Computed values

At the rev-vdW-DF2 level, Rh adatoms on Rh(100) (supercell area of 1.16 nm²) shows an eΦ at an adsorbate coverage of 0.9 per nm² of 5.12 eV, a mean net charge per adsorbate from Bader analysis, coverage 0.9 per nm² of -0.02 e, an eΦ at an adsorbate coverage of 13.8 per nm² of 5.35 eV, a mean net charge per adsorbate from Bader analysis, coverage 13.8 per nm² of -0.04 e, an eΦ at an adsorbate coverage of 17.2 per nm² of 5.33 eV and a mean net charge per adsorbate from Bader analysis, coverage 17.2 per nm² of -0.03 e.
According to r²SCAN, an O atom (bonded to 3 Ga; 2.90 Å from the defect) at an O vacancy (charge 0; the missing O was bonded to 1 In and 2 Ga; nearest metals Ga at 1.8 Å, In at 1.8 Å, Ga at 2.8 Å, Ga at 3.3 Å and Zn at 3.3 Å) in amorphous In-Ga-Zn oxide (In:Ga:Zn = 1:3:2) (remark: such values missed their lab check; a learned potential made the glass) has an oxygen-17 quadrupolar coupling C_Q of 5.11 MHz and an EFG asymmetry parameter η of 0.22.
At the optB88-vdW//rev-vdW-DF2 level, MoCp2Cl2 adsorbed on Mo(110) precovered with 24.0 B per nm² (supercell area of 1.75 nm²) (remark: the same calculation in rev-vdW-DF2 missed its lab check on clean surfaces; the search may have missed a lower arrangement of the layer) shows an adsorption energy E_ads (negative = bound) of -2.13 eV.
At the ωB97X-D3(BJ) level, an intermediate of the gas-phase silylation Ir(EtCp)(CO)2 + SiH4 → Ir(SiH3)(CO)2 + EtCpH (singlet, whose only reacting bonds are the old Ir-C and the new Ir-Si; EtCpH: 1-ethylcyclopentadiene) shows a r_Ir–C (bond cleaved in the reaction) of 2.19 Å, a bond order (Mayer) of the Ir–C bond broken on going from reactants to products of 1.12, a r_H–Si (bond cleaved in the reaction) of 2.55 Å, a bond order (Mayer) of the H–Si bond broken on going from reactants to products of 0.08, a distance between the Ir and Si atoms that become bonded in the reaction of 2.33 Å and a MBO of the Ir–Si bond that forms in the reaction of 0.94.